Calculated properties

At the r2SCAN level, the V_O+H complex in a-InNbO with In:Nb = 5:1 (In–H–In bridge in charge state 0, bonds of 1.84 and 1.93 Å, min. H···O separation 2.51 Å) (remark: a learned potential made the glass) shows a Bader charge of H of -0.43 e.
At the r2SCAN level, the V_O+H complex in a-SnZnO with Sn:Zn = 1:1 (Sn–H–Sn bridge in charge state 0, bonds of 1.78 and 2.11 Å, min. H···O separation 2.51 Å) (remark: a learned potential made the glass) shows a Bader charge of H of -0.38 e.
At the r2SCAN level, H hopping between interstitial positions in TaTiN2 in No. 141 (highest saddle of the three-dimensional migration network, coordination of H: 1 Ti, 1 Ta, 2 N) (remark: the real crystal is probably full of vacancies, unlike this ideal one) shows a Bader charge of H of -0.35 e and a Bader volume of H of 3.2 Å³.
At the r2SCAN level, H hopping between interstitial positions in Ta4N5 in No. 87 (rate-limiting transition state for 3D diffusion, H adjacent to 2 N) shows a Bader charge of H of 0.29 e and a Bader volume of H of 1.4 Å³.
At the r2SCAN level, H at a vacancy trap on the Si sublattice of CoSi in No. 198 (H coordinated by 3 Co) shows a Bader charge of H of -0.18 e and a Bader volume of H of 3.7 Å³.
According to r2SCAN, amorphous indium hafnium zinc oxide (In:Hf:Zn = 3:1:2 in atomic ratio) with interstitial hydrogen (q = 0, d(H–Zn) = 1.72 Å, d(H–In) = 2.13 Å, d_min(H···O) = 2.23 Å) (remark: a learned potential made the glass) has a Bader charge of H of -0.18 e.